Relaxed structures from a DFT study of an adlayer of atomic P on Al-terminated Ni2Al3(10-11)

They can include metastable forms and reference structures, such as a clean host or a free molecule. Learned potentials proposed many of the starting structures, and made any amorphous part.

A slab (Al60Ni30P15), relaxed in rev-vdW-DF2 with the first 50 atoms held:
105
Lattice="11.7163 0 0 -5.5533 10.3166 0 0 0 25" pbc="T T F"
Al 5.361 1.13 6
Al 1.908 3.193 6
Al -1.546 5.256 6
Al 6.716 7.32 6
Al 3.262 9.383 6
Al 2.685 0.572 6.107
Al 8.154 1.882 6.054
Al -0.769 2.635 6.107
Al 4.7 3.946 6.054
Al 7.493 4.698 6.107
Al 1.246 6.009 6.054
Al 4.039 6.762 6.107
Al -2.208 8.072 6.054
Al 0.585 8.825 6.107
Al 6.055 10.136 6.054
Ni 9.837 0.777 7.418
Ni 6.383 2.841 7.418
Ni 2.929 4.904 7.418
Ni -0.524 6.967 7.418
Ni -3.978 9.031 7.418
Ni 7.162 0.221 7.528
Ni 3.708 2.284 7.528
Ni 0.254 4.348 7.528
Ni -3.2 6.411 7.528
Ni 5.063 8.474 7.528
Al 2.598 0.427 8.839
Al -0.856 2.49 8.839
Al 7.407 4.553 8.839
Al 3.953 6.617 8.839
Al 0.499 8.68 8.839
Al 5.391 1.179 8.892
Al 8.184 1.932 8.946
Al 1.937 3.243 8.892
Al 4.73 3.995 8.946
Al -1.517 5.306 8.892
Al 1.276 6.059 8.946
Al 6.746 7.369 8.892
Al -2.178 8.122 8.946
Al 3.292 9.433 8.892
Al 6.085 10.185 8.946
Ni 7.074 0.074 10.257
Ni 3.62 2.138 10.257
Ni 0.166 4.201 10.257
Ni -3.287 6.264 10.257
Ni 4.975 8.328 10.257
Ni 0.945 1.582 10.366
Ni 9.207 3.645 10.366
Ni 5.753 5.708 10.366
Ni 2.299 7.771 10.366
Ni -1.155 9.835 10.366
Al 2.614 0.454 11.715
Al 8.1 1.795 11.657
Al -0.826 2.507 11.708
Al 4.65 3.895 11.679
Al -1.48 5.352 11.742
Al 1.192 5.905 11.653
Al 6.792 7.427 11.706
Al -2.251 7.971 11.658
Al 0.518 8.717 11.721
Al 3.32 9.479 11.724
Al 5.996 10.029 11.66
Al 5.429 1.249 11.791
Al 1.96 3.288 11.767
Al 7.427 4.635 11.797
Al 3.966 6.67 11.751
Ni 0.854 1.385 13.113
Ni 9.137 3.488 13.066
Ni -0.467 7.004 13.149
Ni 2.167 7.623 13.097
Ni -1.244 9.696 13.113
Ni 9.892 0.811 13.153
Ni 2.92 4.995 13.213
Ni 5.637 5.627 13.162
Ni -3.933 9.085 13.196
Ni 6.472 3.012 13.386
Al 6.619 7.489 14.37
Al 3.198 9.335 14.372
Al 5.27 1.161 14.507
Al 8.098 1.579 14.475
Al 1.886 3.143 14.465
Al 4.503 3.836 14.499
Al -1.442 5.228 14.51
Al 2.593 0.408 14.574
Al -0.852 2.431 14.572
Al -2.193 7.978 14.55
Al 0.426 8.723 14.624
Al 1.251 6.039 14.65
Al 3.954 6.579 14.696
Al 5.949 10.086 14.657
P 8.371 3.738 15.189
Al 6.568 5.12 15.406
P 7.028 0.108 15.987
P 0.267 4.07 15.994
P 3.568 2.113 16.064
P 4.509 8.39 16.144
P -2.17 6.504 16.552
P 7.398 7.229 16.699
P 4.514 5.098 16.753
P 0.381 0.478 16.9
P -0.717 8.216 16.861
P 2.568 0.289 17.013
P -0.795 2.327 17.016
P 1.229 7.009 16.95
P 2.54 8.773 17.305
P 6.362 5.555 17.834

A slab (Al60Ni30P15), relaxed in rev-vdW-DF2 with the first 50 atoms held:
105
Lattice="11.7163 0 0 -5.5533 10.3166 0 0 0 25" pbc="T T F"
Al 5.361 1.13 6
Al 1.908 3.193 6
Al -1.546 5.256 6
Al 6.716 7.32 6
Al 3.262 9.383 6
Al 2.685 0.572 6.107
Al 8.154 1.882 6.054
Al -0.769 2.635 6.107
Al 4.7 3.946 6.054
Al 7.493 4.698 6.107
Al 1.246 6.009 6.054
Al 4.039 6.762 6.107
Al -2.208 8.072 6.054
Al 0.585 8.825 6.107
Al 6.055 10.136 6.054
Ni 9.837 0.777 7.418
Ni 6.383 2.841 7.418
Ni 2.929 4.904 7.418
Ni -0.524 6.967 7.418
Ni -3.978 9.031 7.418
Ni 7.162 0.221 7.528
Ni 3.708 2.284 7.528
Ni 0.254 4.348 7.528
Ni -3.2 6.411 7.528
Ni 5.063 8.474 7.528
Al 2.598 0.427 8.839
Al -0.856 2.49 8.839
Al 7.407 4.553 8.839
Al 3.953 6.617 8.839
Al 0.499 8.68 8.839
Al 5.391 1.179 8.892
Al 8.184 1.932 8.946
Al 1.937 3.243 8.892
Al 4.73 3.995 8.946
Al -1.517 5.306 8.892
Al 1.276 6.059 8.946
Al 6.746 7.369 8.892
Al -2.178 8.122 8.946
Al 3.292 9.433 8.892
Al 6.085 10.185 8.946
Ni 7.074 0.074 10.257
Ni 3.62 2.138 10.257
Ni 0.166 4.201 10.257
Ni -3.287 6.264 10.257
Ni 4.975 8.328 10.257
Ni 0.945 1.582 10.366
Ni 9.207 3.645 10.366
Ni 5.753 5.708 10.366
Ni 2.299 7.771 10.366
Ni -1.155 9.835 10.366
Al -2.232 7.98 11.636
Al 5.998 10.046 11.626
Al 8.07 1.823 11.65
Al -0.832 2.512 11.717
Al 4.605 3.897 11.69
Al -1.471 5.362 11.734
Al 1.21 5.913 11.664
Al 6.802 7.439 11.68
Al 0.539 8.742 11.736
Al 3.318 9.477 11.732
Al 2.64 0.493 11.758
Al 5.412 1.241 11.783
Al 1.946 3.285 11.796
Al 7.44 4.631 11.805
Al 3.983 6.661 11.767
Ni 9.845 0.822 13.116
Ni 0.858 1.372 13.116
Ni 9.16 3.483 13.131
Ni -0.423 7.038 13.126
Ni -1.261 9.688 13.111
Ni 6.339 2.996 13.248
Ni 2.91 5.008 13.245
Ni 5.669 5.574 13.21
Ni 2.213 7.634 13.152
Ni -3.901 9.095 13.167
Al 6.677 7.423 14.311
Al 7.994 1.685 14.397
Al -1.378 5.275 14.431
Al 3.17 9.419 14.424
Al 5.92 10.016 14.45
Al 5.175 1.178 14.488
Al 1.876 3.091 14.495
Al -2.175 7.933 14.487
Al -0.791 2.382 14.566
Al 4.445 3.795 14.615
Al 0.421 8.766 14.623
Al 1.28 6.11 14.739
Al 4.019 6.672 14.683
Al 2.491 0.267 14.854
P 8.623 3.723 15.396
Al 6.625 4.922 15.401
P 6.97 0.214 15.945
P 3.505 2.061 16.033
P 0.246 4.188 15.951
P 4.328 8.531 16.408
P -2.14 6.571 16.566
P 7.462 7.386 16.591
P 4.487 5.304 16.685
P -1.52 3.002 16.791
P 5.747 10.253 16.807
P -0.797 8.342 16.854
P 1.167 7.192 17.032
P -3.913 9.519 17.189
P 2.381 8.985 17.491
P 6.403 5.728 17.7

A slab (Al60Ni30P15), relaxed in rev-vdW-DF2 with the first 50 atoms held:
105
Lattice="11.7163 0 0 -5.5533 10.3166 0 0 0 25" pbc="T T F"
Al 5.361 1.13 6
Al 1.908 3.193 6
Al -1.546 5.256 6
Al 6.716 7.32 6
Al 3.262 9.383 6
Al 2.685 0.572 6.107
Al 8.154 1.882 6.054
Al -0.769 2.635 6.107
Al 4.7 3.946 6.054
Al 7.493 4.698 6.107
Al 1.246 6.009 6.054
Al 4.039 6.762 6.107
Al -2.208 8.072 6.054
Al 0.585 8.825 6.107
Al 6.055 10.136 6.054
Ni 9.837 0.777 7.418
Ni 6.383 2.841 7.418
Ni 2.929 4.904 7.418
Ni -0.524 6.967 7.418
Ni -3.978 9.031 7.418
Ni 7.162 0.221 7.528
Ni 3.708 2.284 7.528
Ni 0.254 4.348 7.528
Ni -3.2 6.411 7.528
Ni 5.063 8.474 7.528
Al 2.598 0.427 8.839
Al -0.856 2.49 8.839
Al 7.407 4.553 8.839
Al 3.953 6.617 8.839
Al 0.499 8.68 8.839
Al 5.391 1.179 8.892
Al 8.184 1.932 8.946
Al 1.937 3.243 8.892
Al 4.73 3.995 8.946
Al -1.517 5.306 8.892
Al 1.276 6.059 8.946
Al 6.746 7.369 8.892
Al -2.178 8.122 8.946
Al 3.292 9.433 8.892
Al 6.085 10.185 8.946
Ni 7.074 0.074 10.257
Ni 3.62 2.138 10.257
Ni 0.166 4.201 10.257
Ni -3.287 6.264 10.257
Ni 4.975 8.328 10.257
Ni 0.945 1.582 10.366
Ni 9.207 3.645 10.366
Ni 5.753 5.708 10.366
Ni 2.299 7.771 10.366
Ni -1.155 9.835 10.366
Al 2.606 0.457 11.733
Al 8.089 1.792 11.707
Al -0.824 2.542 11.739
Al 4.645 3.857 11.699
Al 7.42 4.564 11.71
Al 1.202 5.905 11.654
Al 3.983 6.671 11.729
Al -2.257 7.973 11.659
Al 0.524 8.731 11.721
Al 3.329 9.494 11.731
Al 5.996 10.041 11.684
Al 5.422 1.23 11.772
Al 1.966 3.28 11.783
Al -1.485 5.355 11.75
Al 6.784 7.423 11.752
Ni 0.851 1.415 13.126
Ni 9.121 3.519 13.146
Ni 5.706 5.613 13.094
Ni -0.439 7.022 13.114
Ni 2.206 7.629 13.083
Ni -1.268 9.693 13.113
Ni 9.885 0.889 13.195
Ni 2.987 4.995 13.196
Ni -3.977 9.076 13.244
Ni 6.42 2.912 13.268
Al 3.162 9.425 14.36
Al 5.235 1.194 14.484
Al 1.965 3.163 14.465
Al -1.441 5.23 14.469
Al 6.703 7.362 14.533
Al -2.192 7.956 14.517
Al 2.569 0.399 14.602
Al -0.83 2.492 14.65
Al 4.705 3.968 14.642
Al 7.477 4.6 14.557
Al 1.274 6.051 14.626
Al 4.006 6.619 14.607
Al 0.413 8.698 14.607
Al 5.907 10.078 14.645
Al 8.197 1.847 14.695
P 7.022 0.102 15.886
P 0.308 4.186 15.917
P 3.546 2.138 16.082
P 4.54 8.378 16.109
P -2.16 6.507 16.497
P 4.606 5.117 16.742
P 6.757 5.12 16.797
P 0.24 0.573 16.875
P 8.992 2.491 16.916
P 1.271 7.089 16.92
P 7.457 7.238 16.891
P -0.721 8.203 16.853
P 2.424 0.375 17.038
P 2.562 8.88 17.264
P -0.671 2.534 17.447

A slab (Al60Ni30P16), relaxed in rev-vdW-DF2 with the first 50 atoms held:
106
Lattice="11.7163 0 0 -5.5533 10.3166 0 0 0 25" pbc="T T F"
Al 5.361 1.13 6
Al 1.908 3.193 6
Al -1.546 5.256 6
Al 6.716 7.32 6
Al 3.262 9.383 6
Al 2.685 0.572 6.107
Al 8.154 1.882 6.054
Al -0.769 2.635 6.107
Al 4.7 3.946 6.054
Al 7.493 4.698 6.107
Al 1.246 6.009 6.054
Al 4.039 6.762 6.107
Al -2.208 8.072 6.054
Al 0.585 8.825 6.107
Al 6.055 10.136 6.054
Ni 9.837 0.777 7.418
Ni 6.383 2.841 7.418
Ni 2.929 4.904 7.418
Ni -0.524 6.967 7.418
Ni -3.978 9.031 7.418
Ni 7.162 0.221 7.528
Ni 3.708 2.284 7.528
Ni 0.254 4.348 7.528
Ni -3.2 6.411 7.528
Ni 5.063 8.474 7.528
Al 2.598 0.427 8.839
Al -0.856 2.49 8.839
Al 7.407 4.553 8.839
Al 3.953 6.617 8.839
Al 0.499 8.68 8.839
Al 5.391 1.179 8.892
Al 8.184 1.932 8.946
Al 1.937 3.243 8.892
Al 4.73 3.995 8.946
Al -1.517 5.306 8.892
Al 1.276 6.059 8.946
Al 6.746 7.369 8.892
Al -2.178 8.122 8.946
Al 3.292 9.433 8.892
Al 6.085 10.185 8.946
Ni 7.074 0.074 10.257
Ni 3.62 2.138 10.257
Ni 0.166 4.201 10.257
Ni -3.287 6.264 10.257
Ni 4.975 8.328 10.257
Ni 0.945 1.582 10.366
Ni 9.207 3.645 10.366
Ni 5.753 5.708 10.366
Ni 2.299 7.771 10.366
Ni -1.155 9.835 10.366
Al 2.614 0.453 11.746
Al 8.085 1.804 11.691
Al -0.822 2.526 11.718
Al 4.652 3.841 11.695
Al 7.421 4.576 11.706
Al -1.475 5.383 11.706
Al 1.213 5.887 11.673
Al 3.962 6.63 11.694
Al -2.256 7.998 11.68
Al 0.513 8.765 11.729
Al 3.329 9.496 11.718
Al 5.998 10.027 11.691
Al 5.424 1.234 11.784
Al 1.963 3.279 11.773
Al 6.783 7.411 11.754
Ni 2.196 7.639 13.05
Ni 0.867 1.377 13.119
Ni 9.139 3.535 13.141
Ni 5.682 5.578 13.101
Ni -0.41 7.053 13.101
Ni 9.866 0.882 13.179
Ni -1.298 9.747 13.222
Ni 6.453 2.936 13.267
Ni 3.013 4.939 13.274
Ni -3.977 9.067 13.307
Al 3.224 9.379 14.349
Al 1.993 3.13 14.447
Al -1.353 5.22 14.352
Al 3.986 6.725 14.429
Al 5.321 1.206 14.525
Al -0.755 2.482 14.526
Al 7.515 4.684 14.546
Al 6.645 7.331 14.477
Al -2.202 7.92 14.518
Al 0.402 8.694 14.643
Al 2.515 0.439 14.734
Al 8.174 1.861 14.661
Al 4.791 3.981 14.708
Al 1.321 6.076 14.665
Al 5.885 10.098 14.689
P 0.275 4.172 15.825
P 1.596 10.304 15.882
P 4.683 8.248 16.068
P -1.959 6.371 16.378
P 7.572 6.249 16.53
P 2.73 2.365 16.667
P -0.391 0.861 16.931
P 4.871 1.825 16.884
P 8.671 2.613 16.915
P -0.65 8.163 16.911
P 1.364 7.054 16.973
P 1.797 0.424 17.129
P 5.232 4.024 17.102
P 2.672 8.834 17.247
P -0.92 2.988 17.474
P 7.406 4.291 17.701

A slab (Al60Ni30P16), relaxed in rev-vdW-DF2 with the first 50 atoms held:
106
Lattice="11.7163 0 0 -5.5533 10.3166 0 0 0 25" pbc="T T F"
Al 5.361 1.13 6
Al 1.908 3.193 6
Al -1.546 5.256 6
Al 6.716 7.32 6
Al 3.262 9.383 6
Al 2.685 0.572 6.107
Al 8.154 1.882 6.054
Al -0.769 2.635 6.107
Al 4.7 3.946 6.054
Al 7.493 4.698 6.107
Al 1.246 6.009 6.054
Al 4.039 6.762 6.107
Al -2.208 8.072 6.054
Al 0.585 8.825 6.107
Al 6.055 10.136 6.054
Ni 9.837 0.777 7.418
Ni 6.383 2.841 7.418
Ni 2.929 4.904 7.418
Ni -0.524 6.967 7.418
Ni -3.978 9.031 7.418
Ni 7.162 0.221 7.528
Ni 3.708 2.284 7.528
Ni 0.254 4.348 7.528
Ni -3.2 6.411 7.528
Ni 5.063 8.474 7.528
Al 2.598 0.427 8.839
Al -0.856 2.49 8.839
Al 7.407 4.553 8.839
Al 3.953 6.617 8.839
Al 0.499 8.68 8.839
Al 5.391 1.179 8.892
Al 8.184 1.932 8.946
Al 1.937 3.243 8.892
Al 4.73 3.995 8.946
Al -1.517 5.306 8.892
Al 1.276 6.059 8.946
Al 6.746 7.369 8.892
Al -2.178 8.122 8.946
Al 3.292 9.433 8.892
Al 6.085 10.185 8.946
Ni 7.074 0.074 10.257
Ni 3.62 2.138 10.257
Ni 0.166 4.201 10.257
Ni -3.287 6.264 10.257
Ni 4.975 8.328 10.257
Ni 0.945 1.582 10.366
Ni 9.207 3.645 10.366
Ni 5.753 5.708 10.366
Ni 2.299 7.771 10.366
Ni -1.155 9.835 10.366
Al 2.613 0.436 11.714
Al 8.077 1.811 11.696
Al -0.824 2.561 11.715
Al 1.973 3.285 11.749
Al 4.661 3.841 11.686
Al 7.417 4.584 11.731
Al -1.473 5.373 11.739
Al 1.207 5.898 11.686
Al 3.969 6.648 11.736
Al 6.782 7.405 11.744
Al -2.241 7.984 11.68
Al 3.326 9.502 11.711
Al 5.997 10.023 11.687
Al 5.418 1.233 11.788
Al 0.542 8.768 11.762
Ni 9.882 0.907 13.14
Ni 0.865 1.428 13.056
Ni 5.647 5.563 13.123
Ni -0.427 7.075 13.15
Ni 2.212 7.619 13.078
Ni 9.124 3.534 13.165
Ni 3 4.946 13.22
Ni -3.953 9.062 13.241
Ni -1.244 9.731 13.168
Ni 6.446 2.909 13.274
Al 3.289 9.384 14.318
Al 1.95 3.181 14.436
Al -1.439 5.276 14.412
Al 6.636 7.313 14.436
Al -0.785 2.502 14.548
Al 2.612 0.491 14.571
Al 5.421 1.129 14.551
Al 7.472 4.647 14.567
Al 3.939 6.684 14.63
Al -2.261 7.99 14.568
Al 8.167 1.822 14.693
Al 4.737 3.934 14.666
Al 1.292 6.065 14.688
Al 6.117 10.242 14.68
Al 0.356 8.654 14.795
P 0.219 4.213 15.847
P 5.002 8.543 15.876
P 1.723 10.176 15.988
P 2.699 2.065 16.476
P 7.482 6.233 16.468
P -2.018 6.351 16.527
P 2.615 6.556 16.694
P -1.313 8.432 16.718
P 11.015 1.18 16.863
P 4.843 1.637 16.9
P 8.59 2.716 16.944
P 1.369 0.349 16.951
P 5.053 3.881 17.071
P 3.147 8.614 17.162
P -1.08 3.286 17.59
P 7.198 4.314 17.652

A slab (Al60Ni30P16), relaxed in rev-vdW-DF2 with the first 50 atoms held:
106
Lattice="11.7163 0 0 -5.5533 10.3166 0 0 0 25" pbc="T T F"
Al 5.361 1.13 6
Al 1.908 3.193 6
Al -1.546 5.256 6
Al 6.716 7.32 6
Al 3.262 9.383 6
Al 2.685 0.572 6.107
Al 8.154 1.882 6.054
Al -0.769 2.635 6.107
Al 4.7 3.946 6.054
Al 7.493 4.698 6.107
Al 1.246 6.009 6.054
Al 4.039 6.762 6.107
Al -2.208 8.072 6.054
Al 0.585 8.825 6.107
Al 6.055 10.136 6.054
Ni 9.837 0.777 7.418
Ni 6.383 2.841 7.418
Ni 2.929 4.904 7.418
Ni -0.524 6.967 7.418
Ni -3.978 9.031 7.418
Ni 7.162 0.221 7.528
Ni 3.708 2.284 7.528
Ni 0.254 4.348 7.528
Ni -3.2 6.411 7.528
Ni 5.063 8.474 7.528
Al 2.598 0.427 8.839
Al -0.856 2.49 8.839
Al 7.407 4.553 8.839
Al 3.953 6.617 8.839
Al 0.499 8.68 8.839
Al 5.391 1.179 8.892
Al 8.184 1.932 8.946
Al 1.937 3.243 8.892
Al 4.73 3.995 8.946
Al -1.517 5.306 8.892
Al 1.276 6.059 8.946
Al 6.746 7.369 8.892
Al -2.178 8.122 8.946
Al 3.292 9.433 8.892
Al 6.085 10.185 8.946
Ni 7.074 0.074 10.257
Ni 3.62 2.138 10.257
Ni 0.166 4.201 10.257
Ni -3.287 6.264 10.257
Ni 4.975 8.328 10.257
Ni 0.945 1.582 10.366
Ni 9.207 3.645 10.366
Ni 5.753 5.708 10.366
Ni 2.299 7.771 10.366
Ni -1.155 9.835 10.366
Al 2.618 0.439 11.725
Al 8.101 1.796 11.695
Al -0.839 2.523 11.715
Al 1.96 3.292 11.744
Al 4.651 3.837 11.689
Al 7.426 4.585 11.713
Al 1.173 5.917 11.68
Al 3.975 6.665 11.71
Al -2.261 7.972 11.69
Al 0.503 8.701 11.709
Al 5.986 10.032 11.683
Al 5.423 1.216 11.792
Al -1.488 5.356 11.776
Al 6.774 7.415 11.765
Al 3.313 9.477 11.774
Ni 0.877 1.406 13.076
Ni 9.121 3.55 13.136
Ni 5.671 5.577 13.07
Ni 2.204 7.629 13.1
Ni -1.253 9.683 13.132
Ni 9.872 0.874 13.201
Ni 6.458 2.924 13.239
Ni 2.975 4.987 13.158
Ni -0.475 7.038 13.225
Ni -3.956 9.088 13.276
Al 2.015 3.137 14.39
Al 5.381 1.133 14.503
Al -0.787 2.521 14.538
Al -1.408 5.215 14.505
Al 3.979 6.62 14.536
Al 6.638 7.36 14.472
Al 0.504 8.735 14.54
Al 3.151 9.447 14.463
Al 2.63 0.437 14.62
Al 7.457 4.664 14.591
Al -2.21 8.006 14.624
Al 5.994 10.166 14.639
Al 8.207 1.901 14.677
Al 4.779 4.01 14.662
Al 1.276 6.036 14.653
P 3.685 2.221 15.939
P 0.391 4.095 15.857
P 4.771 8.392 15.891
P 6.989 0.069 16.045
P 7.385 6.264 16.53
P 0.192 0.799 16.836
P -2.172 5.72 16.759
P 8.845 2.69 16.87
P 4.026 5.263 16.854
P 6.1 4.478 16.964
P 1.584 6.791 17.001
P -1.832 7.994 17.012
P 2.364 0.701 17.083
P 0.338 8.576 17.307
P -0.776 2.724 17.43
P 3.671 7.331 17.648
